Within r²SCAN+rVV10, a tetragonal NbP(103)/hexagonal La(0001) junction is found to have an ideal work of separation (W_sep) of 2.91 J/m², a shortest interfacial contact distance of 2.79 Å and a contact potential difference V_CPD of 1.63 eV. a bcc Na(110)/orthorhombic PtGe2(110) junction was studied in r²SCAN+rVV10, where its ideal work of separation (W_sep) equals 1.12 J/m², its shortest interfacial contact distance equals 2.85 Å and its contact potential difference V_CPD equals -1.49 eV. a monoclinic Li3TaO4(001)/tetragonal RbN3(001) junction was studied in r²SCAN+rVV10, where its ideal work of separation (W_sep) equals 0.580 J/m², its shortest interfacial contact distance equals 2.15 Å and its potential step due to the interface dipole equals 3.05 eV. a tetragonal Ba3In2O6(001)/orthorhombic BaTiO3(100) junction was studied in r²SCAN+rVV10, where its ideal work of separation (W_sep) equals 2.85 J/m², its shortest interfacial contact distance equals 1.94 Å and its potential step due to the interface dipole equals -2.27 eV. Within r²SCAN+rVV10, P4/mmm FeNi(100) on Fm-3m Cu(110), fit 3 is found to have an ideal work of separation (W_sep) of 4.80 J/m², a shortest interfacial contact distance of 2.48 Å and a contact potential difference V_CPD of -0.114 eV. Within r²SCAN+rVV10, Pm-3m LuPd(110) on Ia-3 Lu2O3(110) (remark: this method failed a lab check: work of separation) is found to have an ideal work of separation (W_sep) of 1.80 J/m². Within r²SCAN+rVV10, a cubic GaN(110)/monoclinic MgWO4(010) junction is found to have an ideal work of separation (W_sep) of 0.813 J/m², a shortest interfacial contact distance of 2.02 Å and a potential step due to the interface dipole of 0.640 eV. a cubic Ca(111)/hexagonal NbSi2(10-11) junction was studied in r²SCAN+rVV10, where its ideal work of separation (W_sep) equals 2.24 J/m², its shortest interfacial contact distance equals 2.78 Å and its contact potential difference V_CPD equals -2.08 eV.